First-principles data

Within r2SCAN, ScZrMn3Co (Cm) is found to have an incompressibility of 91 GPa. LiGaAl2As2Se2 (Pmc21) was studied in r2SCAN, where its incompressibility equals 53 GPa. Within r2SCAN, ordered CuIn0.4Ga0.5Al0.1S2 (P1) is found to have an incompressibility of 80 GPa. Within r2SCAN, FeCoPd3Ge3 (P-31m) is found to have an incompressibility of 123 GPa. Within r²SCAN+U, Ti2VO5 (C2/c) is found to have an incompressibility of 189 GPa. Within r²SCAN+U, Mg5V3O8 (Cmcm) is found to have an incompressibility of 174 GPa. Fe6GaAl5 (Cmmm) was studied in r2SCAN, where its incompressibility equals 140 GPa. Within r2SCAN, Co6NiPd (Fm-3m) is found to have an incompressibility of 203 GPa. Within r2SCAN, MnZrO3 (R3c) is found to have an incompressibility of 176 GPa. ZnMn3O4 (I-42m) was studied in r²SCAN+U, where its incompressibility equals 126 GPa. SiP2O7 (P-1) was studied in r2SCAN, where its incompressibility equals 121 GPa. Within r2SCAN, NiCu2 (Immm) is found to have an incompressibility of 186 GPa. Within r²SCAN+U, MnOs2O6 (P-31m) is found to have an incompressibility of 126 GPa. Mo2TcB2 (P4/mbm) was studied in r2SCAN, where its incompressibility equals 327 GPa. Hf2Co3Al (P-3m1) was studied in r2SCAN, where its incompressibility equals 168 GPa. Within r²SCAN+U, Cs2FeO4 (Pnma) is found to have an incompressibility of 26 GPa.